{"formula": "MgHg3Se2Te2", "sg": "Cmm2", "xc": "mBJ", "electron effective mass m* [m_0]": 0.09}
{"formula": "tetragonal Cd4MgSeTe4", "sg": "I-4m2", "xc": "DFT-r2SCAN", "cell volume per atom [Å³/atom]": 33.6}
{"formula": "SrCaTi2SnO8", "sg": "Cm", "xc": "DFT-r2SCAN", "formation energy per atom [eV per atom]": -3.02}
{"formula": "trigonal PdAuNiSn", "sg": "P3m1", "case": "same cell size and shape as InAuNiSn", "xc": "DFT-PBEsol", "phonon-induced electrical resistivity parallel to the basal plane at 300 K [μΩ·cm]": 16.76, "c-axis ρe-ph at 300 K [μΩ·cm]": 23.21, "λ": 0.360, "electronic mean free path ℓ at 300 K [nm]": 7.551}
{"formula": "SnPb3", "sg": "Pm-3m", "xc": "PET-OMAD-S (machine-learned potential)", "cell volume per atom [Å³/atom]": 29.1}
{"formula": "orthorhombic Ca2ThS4", "sg": "Cmmm", "xc": "M05", "calculated bandgap energy [eV]": 4.52}
{"formula": "NaIH6", "sg": "R-3m", "xc": "RPA@r²SCAN", "remark": "doubtful: it includes the strain energy of another functional's geometry", "formation energy per atom [eV per atom]": 0.87}
{"formula": "rhombohedral CaCd2ZnSe4", "sg": "R3m", "xc": "PET-MAD-S 1.6 (machine-learned potential)", "cell volume per atom [Å³/atom]": 28.8}